Simulation summary

## Y2Sc3InN6 [Cm], -1.2% biaxial strain in the (001) plane
DFT (PBE) results
longest distance from Sc to its first shell of neighbours: 2.338 Å
strain normal to the (001) plane: 0.668 %

## Ge3Sc2Se3Te3 [C2/m, monoclinic], -0.8% uniaxial strain along [001]
DFT (PBE) results
longest distance from Sc to its first shell of neighbours: 3.030 Å
mean transverse strain: 0.230 %